Crystal & Symmetry & Theory & Result \\
\hline
Ag2Ga8Al & C2/m & r2SCAN meta-GGA & 450 nm reflectance 76 %; 550 nm reflectance 73 %; 633 nm reflectance 72 %; 650 nm reflectance 72 % \\
PbZnCl4 & I41/amd, no. 141 & r²SCAN+rVV10 shifted to the HSE06 gap & RI (long-wavelength limit) 1.91; ε_∞ 3.63; refractive index at 589 nm 1.96; static electronic birefringence 0.015; double refraction for 589 nm light 0.011; Abbe coefficient 24 \\
Nb12PtSn3 & Pmmm & r2SCAN meta-GGA & bandwidth of hyperbolic dispersion 0.00 eV; avg. Im ε_inter for λ from 800 to 2500 nm 58 \\
Tl2PtBrCl5 & I4mm, no. 107 & r²SCAN+rVV10 & barycentre of the filled part of the Br 4p band referenced to the valence band edge E_v -1.71 eV; electron occupation of the 3p subshell per chlorine atom 5.3; barycentre of the filled part of the Cl 3p band referenced to the valence band edge E_v -2.07 eV \\
BiRuO5 & P1, no. 1 & r²SCAN+rVV10 & 11 component of the elastic stiffness tensor in Voigt notation 88.0 GPa; 12 component of the elastic stiffness tensor in Voigt notation 42.3 GPa; 13 component of the elastic stiffness tensor in Voigt notation 12.9 GPa; 22 component of the elastic stiffness tensor in Voigt notation 79.5 GPa; 23 component of the elastic stiffness tensor in Voigt notation 13.9 GPa; 33 component of the elastic stiffness tensor in Voigt notation 29.3 GPa \\
Nb2Mn3Ni & R-3m, no. 166 & r2SCAN meta-GGA & (ρλ)_max (worst transport axis) 29.1 ×10⁻¹⁶ Ω m² \\
Ba4HfRu3O12 & R-3m, no. 166 & r2SCAN meta-GGA & electron occupation of the 2p subshell per oxygen atom 5.0; barycentre of the filled part of the O 2p band referenced to the valence band edge E_v -3.83 eV \\
La4AgSn8 & Pmm2, no. 25 & r2SCAN meta-GGA & mean net atomic charge of La from Bader analysis 1.42 e; mean net atomic charge of Ag from Bader analysis -0.67 e; mean net atomic charge of Sn from Bader analysis -0.63 e \\
TlCuCl2F & I4/mcm & r2SCAN meta-GGA & effective mass of conduction electrons within the a–b plane 9.1 m_e; effective electron mass in the c direction 1.3 m_e \\
HfSnF6 & C2/m, no. 12 & r2SCAN meta-GGA & CBM effective mass 0.93 m_e \\
CsTlSc2S4 & P-6m2, no. 187 & r²SCAN shifted to the HSE06 gap & calculated absorption onset energy minus bandgap 1.07 eV; lowest photon energy with direct absorption coefficient α_dir ≥ 10 μm⁻¹ 3.51 eV; α_direct at λ = 589 nm 0.00 per μm; ideal PCE at 0.5 μm absorber thickness (direct transitions only) 2.0 % \\
Ba2Mg3In5 & Ibam & r2SCAN meta-GGA & minimum Mg–In interatomic distance 2.87 Å; closest In–In contact distance 2.96 Å; minimum Ba–In interatomic distance 3.70 Å \\
Y2MnSnO6 & R3 & r²SCAN+U shifted to the HSE06 gap & n_⊥c (λ = 589 nm) 2.01; index of refraction for c-polarized light (589 nm) 1.96 \\
Ca2Ni4InSb3 & P-4m2, no. 115 & r2SCAN meta-GGA & DOS at E_F with SOC 0.55 per eV per atom \\
Sc3Pd2Ga & P4/mmm, no. 123 & r2SCAN meta-GGA & electron occupation of the 4p subshell per gallium atom 2.5; centroid of the occupied Ga 4p PDOS (E_F = 0) -2.46 eV \\
Rb2PdBr2Cl2 & Pmm2, no. 25 & r²SCAN+rVV10 & average Bader volume of Rb 27.2 Å^3; average Bader volume of Pd 23.2 Å^3; average Bader volume of Br 37.5 Å^3; average Bader volume of Cl 31.8 Å^3 \\